Formula & System & Functional & Remark & Result \\
\hline
O$_{2}$* → 2 O* on Cl-precovered Rh(211) (5.6 Cl/nm²) & in-plane cell area 1.07 nm² & harmonic transition-state theory on optB88-vdW//rev-vdW-DF2 & the same calculation in rev-vdW-DF2 missed its lab check on clean surfaces' barriers; the saddle is mainly another motion than the bond's breaking & log10 of the backward rate constant in site⁻¹ s⁻¹ at 300 °C and unit coverages -4.0 \\
α-cristobalite SiO2(101) with 4.9 single silanols per nm² & band of the Hf-S stretch of SH bonded to Hf (mixed with the torsion of SH bonded to Hf; one mode per cell) at the reacting site after the step O-HfI3* + H2S → O-HfI2(SH)* + HI (earlier: HfI4 binds at O-H and loses I as HI), 1.6 nm² cell & DFT-PBEsol & not checked against measurements; the product may have lower forms; less sure, as it couples to atoms that were held; rough, from few k-points & per-cell infrared absorption intensity summed over x and y in the surface plane 34 km/mol \\